DFT results

FeCuIr4Se8 in F-43m by DFT (r2SCAN) (remark: not the ground state) => DOS near EF (about ±0.4 eV) 0.390 states/eV per atom, spin polarization P close to the Fermi level -28.11 %, largest local magnetic moment (spin contribution) 3.436 Bohr magnetons